DFT results

crystal, space group, system, method, result
Ta3ZrW2, P4/mmm, -, r2SCAN+SOC, density of states within about 0.2 eV of the Fermi level 0.909 states/eV per atom
VCuN, P4/nmm, at 12 GPa, r²SCAN, density of states within about 0.2 eV of the Fermi level 0.508 states/eV per atom
Ti3S3Se2Te, P3m1, -, HSEsol+SOC, density of states within about 0.2 eV of the Fermi level 0.207 states/eV per atom
BaMgZnGa2, I-4m2, +2% [110] uniaxial strain, HSE06, "density of states within about 0.2 eV of the Fermi level 0.391 states/eV per atom; energy relative to the unstrained cell 1.669 meV/atom; uniaxial stress, positive in tension 1.127 GPa"
BaMg3La2, P4/mmm, -1.5% [110] uniaxial strain, HSE06, "density of states within about 0.2 eV of the Fermi level 0.825 states/eV per atom; energy relative to the unstrained cell 1.285 meV/atom; uniaxial stress, positive in tension -0.686 GPa"
HfNbS2Te2, P3m1, -, HSE06, density of states within about 0.2 eV of the Fermi level 0.476 states/eV per atom
Nb5VSn2, P-4m2, -, PBEsol, density of states within about 0.2 eV of the Fermi level 1.471 states/eV per atom
Ca2NiCu, Amm2, -, PBEsol, "density of states within about 0.2 eV of the Fermi level 0.481 states/eV per atom; mean Fermi velocity 4.648 10⁵ m/s; shear modulus (Hill average) 22.50 GPa; Young's modulus (Hill average) 57.75 GPa; Drude plasma energy (mean over directions) 3.865 eV; resistivity times mean free path, ρλ (mean over directions) 18.47 10⁻¹⁶ Ω m²"
WAlO4, Cmmm, -, r2SCAN-L, density of states within about 0.2 eV of the Fermi level 0.170 states/eV per atom
AuCu, Pm-3m, -, OFR2, density of states within about 0.2 eV of the Fermi level 0.300 states/eV per atom
SnNb3C2Ge2, Pmm2, -, PBEsol, density of states within about 0.2 eV of the Fermi level 0.624 states/eV per atom
AuInSn, P42/mmc, -, PBEsol+D3, density of states within about 0.2 eV of the Fermi level 0.348 states/eV per atom